First-principles data

GGA-PBEsol gives orthorhombic ZrPbSi$_{2}$O$_{8}$ (space group Imm2, orthorhombic) (at 5 GPa) a cell volume per atom of 10.3 Å^3/atom.